First-principles data

DFT-LDA predicts that a (11-20)-oriented Ag3Au surface [R-3m] (8.6 Å film) has a work function Φ of 4.53 eV.